Computed values

Crystal  System  Functional  Remark  Highest harmonic normal-mode frequency of the gas species with the glass network fixed [cm^-1]  Harmonic vibrational frequency of the guest's 2nd highest mode with the glass atoms frozen [cm^-1]  3rd highest harmonic frequency of the guest (host atoms fixed) [cm^-1]  Guest harm. vib. freq. (4th highest, glass fixed) [cm^-1]  Guest harm. vib. freq. (5th highest, glass fixed) [cm^-1]  Guest harm. vib. freq. (6th highest, glass fixed) [cm^-1]
amorphous SiO2  one CH4 molecule, at one cell's bottleneck, in a ring of 8 Si and 8 O atoms, centred 2.02 Å from the nearest atom of the undisturbed glass, closest contact H to O 2.14 Å, at the transition state  r²SCAN+rVV10  a learned potential made the glass  3300  3220  3190  3080  1570  1540